AlLa2Si (Amm2, no. 38) by r²SCAN → density of states within about 0.2 eV of the Fermi level 0.712 states/eV per atom
Sn2Co4CuMn (P4/mmm, no. 123), (001)-plane biaxial strain: -0.75% by HSE (remark: doubtful: the cell isn't fully relaxed) → magnetic moment 1.3 μB/atom
Ta2P (I4/mcm, no. 140) by PET-MAD-S 1.6 (machine-learned potential) → formation energy -0.7 eV/atom
Cu3Fe2Co (Pm), at 4 GPa by GGA-PBEsol → longest distance from Fe to its first shell of neighbours 2.606 Å, change in volume -2.115 %
P8Se11S (P1) by rev-vdW-DF2 (remark: doubtful) → hole mass (harmonic mean over directions) 0.857 m_e
Cr2Ti2HfN5 (R-3m, no. 166) by GGA-PBEsol (remark: not the ground state) → volume 9 Å³/atom
Cu2PtNiAl4 (Fmm2) by LDA (remark: doubtful: it includes the strain energy of another functional's geometry) → energy relative to the P4/mmm order -11.09 meV/atom
In2Hf2C (R-3m, no. 166) by v2-sregTM → density of states within about 0.2 eV of the Fermi level 0.362 states/eV per atom